Calculations on an In atom (bonded to 6 O; 3.86 Å from the defect) at interstitial H (charge -1; as H on metal; nearest metals In at 1.8 Å, In at 1.8 Å, In at 3.2 Å, In at 3.5 Å and In at 3.6 Å) in amorphous In-Zn oxide (In:Zn = 2:1) with r²SCAN (remark: such values missed their lab check, which had only other elements; a learned potential made the glass; usually not the lowest form at this charge; includes a lasting rearrangement of the glass) yield a quadrupole coupling C_Q of ¹¹⁵In of -125 MHz and a field-gradient asymmetry η of 0.27.